Within r2SCAN+U+rVV10, MnUCl6 [P-31c] is found to have a nearest neighbours (Mn–Cl) of 2.55 Å and a nearest neighbours (U–Cl) of 2.63 Å.
Within r2SCAN meta-GGA, Zr2MnPd [P4/mmm] is found to have a nearest neighbours (Zr–Pd) of 2.91 Å and a nearest neighbours (Zr–Mn) of 2.92 Å.
Within r2SCAN+rVV10, Cs2PdSeS [Imm2] is found to have a nearest neighbours (Pd–S) of 2.41 Å, a nearest neighbours (Pd–Se) of 2.49 Å and a nearest neighbours (Cs–S) of 3.50 Å.
Within r2SCAN meta-GGA, Sr6Zn2N [P21/c] is found to have a nearest neighbours (Sr–N) of 2.58 Å and a nearest neighbours (Sr–Zn) of 3.29 Å.
Within r2SCAN meta-GGA, ZrCo3B [Pm-3m] is found to have a nearest neighbours (Co–B) of 1.93 Å and a nearest neighbours (Zr–Co) of 2.73 Å.
Within r2SCAN+U, Ca2Mn2Si4O11(OH)4·2H2O [C2] is found to have a nearest neighbours (H–O) of 0.97 Å, a nearest neighbours (Si–O) of 1.60 Å, a nearest neighbours (Mn–O) of 1.92 Å and a nearest neighbours (Ca–O) of 2.35 Å.
LiTlPbO4 [Imma] was studied in r2SCAN meta-GGA, where its nearest neighbours (Li–O) equals 2.09 Å, its nearest neighbours (Pb–O) equals 2.18 Å and its nearest neighbours (Tl–O) equals 2.27 Å.
C4H10N8O8 [P21/c] was studied in r2SCAN+rVV10, where its nearest neighbours (H–N) equals 1.02 Å, its nearest neighbours (C–H) equals 1.09 Å and its nearest neighbours (O–N) equals 1.23 Å.
Hf2Ni3Cu2 [C2/m] was studied in r2SCAN meta-GGA, where its nearest neighbours (Ni–Ni) equals 2.38 Å, its nearest neighbours (Ni–Cu) equals 2.42 Å and its nearest neighbours (Hf–Ni) equals 2.54 Å.
Within r2SCAN meta-GGA, V2NiPd8 [C2/m] is found to have a nearest neighbours (Ni–Pd) of 2.65 Å and a nearest neighbours (V–Pd) of 2.65 Å.
CsPuAu2Sb2 [P-3m1] was studied in r2SCAN+rVV10, where its nearest neighbours (Au–Sb) equals 2.71 Å, its nearest neighbours (Pu–Au) equals 3.19 Å and its nearest neighbours (Cs–Sb) equals 3.88 Å.
Within r2SCAN meta-GGA, Ti10Ga3Sb3 [P-62m] is found to have a nearest neighbours (Ti–Ti) of 2.55 Å, a nearest neighbours (Ti–Ga) of 2.65 Å and a nearest neighbours (Ti–Sb) of 2.71 Å.
Within r2SCAN meta-GGA, Ba2AuIn4Ge3 [P-4m2] is found to have a nearest neighbours (In–Ge) of 2.75 Å, a nearest neighbours (Au–In) of 2.80 Å and a nearest neighbours (Ba–Au) of 3.59 Å.
Mg4Pd2Ag [R-3m] was studied in r2SCAN meta-GGA, where its nearest neighbours (Mg–Pd) equals 2.67 Å and its nearest neighbours (Mg–Ag) equals 2.80 Å.
GeClF3 [P21] was studied in r2SCAN+rVV10, where its nearest neighbours (Ge–F) equals 1.69 Å and its nearest neighbours (Ge–Cl) equals 2.08 Å.
Within r2SCAN meta-GGA, Pt2AgZn3 [P4/mmm] is found to have a nearest neighbours (Pt–Zn) of 2.64 Å and a nearest neighbours (Ag–Zn) of 2.81 Å.
C15H16O3S [Pc] was studied in r2SCAN+rVV10, where its nearest neighbours (C–H) equals 1.08 Å, its nearest neighbours (C–O) equals 1.36 Å, its nearest neighbours (C–C) equals 1.38 Å and its nearest neighbours (O–S) equals 1.50 Å.
La2Ni [P-62m] was studied in r2SCAN meta-GGA, where its nearest neighbours (La–Ni) equals 2.67 Å.
Au2InBi2 [P63/mmc] was studied in r2SCAN+rVV10, where its nearest neighbours (Au–Au) equals 2.72 Å, its nearest neighbours (Au–Bi) equals 2.89 Å and its nearest neighbours (Au–In) equals 3.04 Å.
YPd4Au8 [I4/mmm] was studied in r2SCAN meta-GGA, where its nearest neighbours (Pd–Au) equals 2.70 Å and its nearest neighbours (Y–Au) equals 3.04 Å.
Within r2SCAN meta-GGA, K2Cu2(SO4)3 [P212121] is found to have a nearest neighbours (S–O) of 1.45 Å, a nearest neighbours (Cu–O) of 1.92 Å and a nearest neighbours (K–O) of 2.68 Å.
Within r2SCAN+rVV10, ZrP2Se [Pm] is found to have a nearest neighbours (P–P) of 2.23 Å, a nearest neighbours (Zr–P) of 2.66 Å and a nearest neighbours (Zr–Se) of 2.74 Å.
Ti4CuAlC2 [P-6m2] was studied in r2SCAN meta-GGA, where its nearest neighbours (Ti–C) equals 2.10 Å, its nearest neighbours (Ti–Cu) equals 2.74 Å and its nearest neighbours (Ti–Al) equals 2.88 Å.
Within r2SCAN meta-GGA, La2BC2 [C2/m] is found to have a nearest neighbours (B–C) of 1.48 Å and a nearest neighbours (La–C) of 2.52 Å.